Computed values

* BGGS in P1, #1: r2SCAN average electron effective mass 1.20 m₀
* AgMnRhCl$_6$ in P$\bar{3}$1c, #163: r²SCAN+U maximum spin moment within an atomic sphere 4.49 μB
* CuPdBr$_6$ in C2/m, #12: r²SCAN+rVV10 ΔE$_{hull}$ 33 meV atom⁻¹, cohesive energy 2.48 eV per atom, D$_{calc}$ 4.96 g cm⁻³
* Mo$_2$N$_3$ in Cm, #8: r2SCAN opaque-surface solar absorptance α$_{sol}$ 56 %, visible light transmission (VLT) through a 10 nm film 26 %, spectral extent of optical hyperbolicity 0.00 eV, average interband contribution to Im(ε) in the 800–2500 nm range 8.3
* Ba$_2$Au$_4$Ge$_3$Sb in P$\bar{4}$m2, #115: r2SCAN spectral extent of optical hyperbolicity 0.00 eV, average interband contribution to Im(ε) in the 800–2500 nm range 30
* CaMg$_4$Cu in Pmma, #51: r2SCAN shortest Mg–Cu bond length 2.63 Å, shortest Ca–Cu bond length 3.02 Å
* Pt$_8$Ga$_2$Ge in C2/m, #12: r2SCAN R(450 nm) 53 %, R(550 nm) 56 %, R(633 nm) 59 %, R(650 nm) 59 %
* Cu$_2$GaS$_3$ in Cc, #9: r2SCAN Ga-site V$_{zz}$ -2.66 ×10²¹ V/m², EFG asymmetry (Ga) 0.82, magnitude of C$_Q$(Ga) 11.0 MHz, highest ν$_{NQR}$(Ga) 6.09 MHz
* NiTe4O12 in P1: r²SCAN+U modulus of the Ni atomic spin moment with SO coupling 1.67 μB, net spin moment μ$_S$ from a spin-orbit calculation 2.00 μB per formula unit
* Cu2SbF8 in C2/m: r2SCAN formation energy from the elements -2.04 eV per atom
* Nb$_6$GaC$_4$ in Cmcm, #63: r2SCAN real part ε$_1$ of the complex permittivity for 633 nm light 4.1, imaginary part of the dielectric constant at a wavelength of 633 nm 21
* Nb$_3$CTe$_3$ in P2$_1$/m, #11: r2SCAN L* 73, color coordinate a* 0.00, yellowness (b*) 4, chroma in the CIE L*a*b* colour space 4
* costibite cobalt antimony sulfide: r2SCAN real part ε$_1$ of the complex permittivity for 633 nm light 18, imaginary part of the dielectric constant at a wavelength of 633 nm 21
* ordered KI$_{0.5}$Cl$_{0.5}$ in R$\bar{3}$m, #166: r²SCAN+rVV10 magnitude of C$_Q$(I) 94.8 MHz, highest ν$_{NQR}$(I) 28.4 MHz, Cl-site V$_{zz}$ -1.22 ×10²¹ V/m², EFG asymmetry (Cl) 0.00, magnitude of C$_Q$(Cl) 2.41 MHz, highest ν$_{NQR}$(Cl) 1.21 MHz
* Sr$_3$NiP$_2$ in Pnma, #62: r²SCAN+rVV10 average volume per atom 24.8 A^3/atom
* Cs$_4$UO$_5$ in I4/m, #87: r2SCAN O 2p electron count per atom (filled states) 4.8, DOS-weighted average of E − E$_{VBM}$ over occupied O 2p states -1.62 eV